Task: estimate the DD-r2SCAN result for a vacancy of Y in cubic Y2O3 (Ia-3) (on the Y site with 6 O neighbours at a mean 2.28 Å, net spin 1 μB at charge -2 and 0 μB at charge -3) (remark: one charge is never the lowest (negative U); the host also self-traps holes; such values missed their lab check).
Answer: emission width at 0 K (hole capture at charge -3) 0.51 eV

Q: What does DFT-r2SCAN give for a complex of Ba substituting for Hf and Ta substituting for Hf in monoclinic HfO$_{2}$ (#14) (overall spin moment 0 μB when the defect charge is -1, 1 μB when it is -2) (remark: the host also self-traps holes; such values missed their lab check)?
A: The emission width at 0 K (hole capture at charge -2) is 0.48 eV.

Task: estimate the DFT-HSE06 result for a complex of a Si-on-N antisite and an interstitial H atom in beta-Si$_{3}$N$_{4}$ (#176) (N site, CN = 3 (Si), d$_{avg}$ = 1.74 Å, M = 1 μB (q = +1), 0 μB (q = 0)) (remark: one charge is never the lowest (negative U); such values missed their lab check).
Answer: emission width at 0 K (electron capture at charge +1) 0.59 eV

Task: estimate the DFT-HSE06 result for a complex of Sc substituting for Al and an interstitial H atom in 2H-AlN (overall spin moment 1 μB when the defect charge is 0, 0 μB when it is -1) (remark: one charge is never the lowest (negative U); such values missed their lab check).
Answer: emission width at 0 K (electron capture at charge 0) 0.75 eV and emission width at 0 K (hole capture at charge -1) 0.58 eV